Simulation summary

When YFe2Ge2 in I4/mmm (no spin) is calculated with DFT-r2SCAN, the atomic volume is 15.8 Å^3/atom. When MgCsH3 in R-3m is calculated with DFT-r2SCAN, the atomic volume is 16.6 Å^3/atom.